DFT results

compound	symmetry	case	method	remark	result
Si-O bond-breaking step in wet etching of SiO2 (modeled by the Si(OH)3-OSiH3 cluster) by liquid water	-	microsolvated by 3 additional waters, in pure water, associative channel	LC-ωPBE-D3(BJ)/SMD//B3LYP-D4	this method missed its lab check; in ωB97M-V/SMD it lies below a neighboring minimum, so is no barrier from that side	ΔG of TS1 for Si-O bond formation at 25 °C with respect to the separate reactants 58.2 kJ/mol; G_rel of the 2nd TS (2 H transfers, T = 25 °C, zero at isolated reactants) 80.0 kJ/mol; TS3 free energy referenced to the free reactants (H transfer, 25 °C) 78.4 kJ/mol
free-standing (100) film of 6 cation layers cut from body-centred tetragonal (P42/mnm) GaN	-	Miller indices referred to a 5.5 × 5.5 × 3.2 Å cell, 2×1 surface cell, 2 H2O adsorbed per 35 Å² cell on each surface	r2SCAN+rVV10	not checked against measurements	energy relative to bulk wurtzite (P63mc) and isolated H2O at 0 K 48.4 meV per cation; energy of the crystal that it was cut from relative to the bulk wurtzite (P63mc) phase 125.9 meV per cation
interstitial H in amorphous In-Ga-Zn oxide (In:Ga:Zn = 2:1:2)	-	161-atom sample no. 4	HSE06	a learned potential made the glass; not checked against measurements; the RPA puts such levels lower in energy; corrected for the glass's own relaxation	level depth E_C − ε(+1/-1) with each charge at its own most stable site (charge -1 limited to the hydride form) -1.17 eV; E_CBM − ε(+1/-1), each charge state in its own ground-state site -0.78 eV
free-standing Hf0.5Zr0.5O2 slab (parent phase: polar orthorhombic Pca21, orientation: (001), cation layers: 6)	-	c-axis polarization, Hf and Zr occupying alternate planes, 1×2 lateral cell, adsorbed OH⁻ on the positive face and H⁺ on the negative face, each at a coverage of 3 per 53 Å²	one-shot HSE06 on r2SCAN+rVV10 orbitals and geometries	not checked against measurements; includes the effect of the field from its faces' net charge; rough, as the bare film leaves this phase	E_ads per charge pair put on the faces of the bare film by taking up H2O (negative if favourable) -1.436 eV
single aluminum atom adsorbed on the Ca-terminated (100) facet of Al2Ca in the C15 phase	-	non-reconstructed surface, lowest-γ termination	r²SCAN	not checked against measurements; uses lower magnetic states in which it wasn't relaxed; this ideal face wouldn't be stable in equilibrium	Vineyard attempt frequency (along the slower of two perpendicular surface axes) 27 THz; magnitude of the saddle's imaginary frequency (along the slower of two perpendicular surface axes) 3.1 THz
clean TiN(100) surface	-	O atom (bonded to C, and to Ti of the surface) of intact adsorbed CF3COOH, coverage 0.86 × 10¹⁴ cm⁻²	r2SCAN ΔSCF on r2SCAN+rVV10 geometries	not checked against measurements; at best metastable, as a reacted form is lower	O 1s XPS chemical shift referenced to O bonded to C in the free CF3COOH molecule after addition of the adsorbate-free surface's work function -5.06 eV; initial-state contribution to the O 1s core-level shift relative to O bonded to C in gas-phase CF3COOH, with the work function of the adsorbate-free surface added -2.02 eV; final-state relaxation contribution to the O 1s chemical shift from oxygen bonded to carbon in the free CF3COOH molecule, vacuum-referenced by adding the adsorbate-free surface's work function -3.04 eV
isolated neutral Li–S atom pair	-	state: lowest found, energy reference: free atoms	scalar-relativistic r2SCAN	not checked against measurements	pair interaction energy at an interatomic distance of 1.2 Å 7.084 eV; pair interaction energy at an interatomic distance of 1.3 Å 3.892 eV; pair interaction energy at an interatomic distance of 1.4 Å 1.596 eV; pair interaction energy at an interatomic distance of 1.5 Å -0.006 eV; pair interaction energy at an interatomic distance of 1.6 Å -1.092 eV
gaseous SiHFCl2	-	name: dichlorofluorosilane	CCSD(T)//ωB97X-D3(BJ)	-	IP_vert 12.34 eV; adiabatic ionization potential 11.67 eV; EA_ad 0.19 eV
W impurity at the Σ9 (221)[1-10] symmetric tilt grain boundary in face-centered cubic Rh	-	most stable site, solute coverage of 1 atom per 0.87 nm²	r²SCAN	-	smallest W-Rh spacing around the W solute 2.62 Å; Bader charge of the tungsten solute 1.20 e; atomic volume of the W solute (Voronoi) 13.5 Å^3
the gas-phase dissociation Hf(GeH3)Cl3⁻ → Hf(GeH3)Cl2⁻ + Cl	-	-	ωB97M-V//ωB97X-D3(BJ)	not checked against measurements; a ground state's spin is unsure; spin-contaminated	ΔE of dissociation at 0 K 5.42 eV
α-quartz SiO2	-	arsenic–nitrogen defect pair (As_Si–N_O), charge -1, spin 1/2, about C1 symmetry, nucleus: Si with 4 O at 1.60 to 1.63 Å, 3.08 Å from the atom with the most spin	PBEsol on HSE06 geometries	this charge is never the stable one; the isotropic part lacks core polarization	isotropic HFCC of ²⁹Si 8.46 MHz; anisotropic HF interaction constant b for ²⁹Si (defined by A∥ = a + 2b) -0.90 MHz
gas-phase reaction InMe2(dmp) + HF → InMeF(dmp) + CH4	-	dmp: 3-dimethylaminopropyl	transition-state theory on r2SCAN-D4//PBE0-D3(BJ)	not checked against measurements; the barrier from the reactants' complex may be much higher	common logarithm of the pseudo-unimolecular rate constant in s⁻¹ at 200 °C with the co-reactant at 100 Pa 2.8; common logarithm of the pseudo-unimolecular rate constant in s⁻¹ at 300 °C with the co-reactant at 100 Pa 2.8; common logarithm of the pseudo-unimolecular rate constant in s⁻¹ at 400 °C with the co-reactant at 100 Pa 2.7
3C-SiC	F-43m	vacancy of Si next to interstitial H, 3C polytype, charge -1, spin 1, about C3v symmetry, nucleus: C with 1 H at 1.10 Å and 3 Si at 1.86 Å, 3.31 Å from the atom with the most spin	HSE06	-	principal ¹³C hyperfine coupling constant of smallest magnitude -5.84 MHz; ¹³C hyperfine principal value A_2 (intermediate in magnitude) -5.84 MHz; principal ¹³C hyperfine coupling constant of largest magnitude -6.18 MHz; core spin-polarisation contribution to the ¹³C Fermi contact term -0.43 MHz
gas-phase dissociative electron attachment e⁻ + Nb(NtBu)(OH)2 → Nb(NtBu)(OH)⁻ + OH	-	-	B2GP-PLYP-D3(BJ)//ωB97X-D3(BJ)	not checked against measurements; a ground state's spin is unsure	thermodynamic threshold energy at 0 K 4.66 eV
the reaction CF3CHO* → CF3CO* + H* on Ru(0001)	-	-	r2SCAN+rVV10//rev-vdW-DF2	not checked against measurements	energy of reaction with all species adsorbed separately -0.34 eV
TaN	#187	silicon substitutional on tantalum (Si_Ta)	r²SCAN	not checked against measurements	E_sol(Si), μ_Si = E_bulk(Si), μ_Ta = E_bulk(Ta) 4.32 eV